Computed values

compound, space group, functional, enthalpy of formation [eV atom⁻¹]
LaFe9Ga4B, #140, PBE, -0.21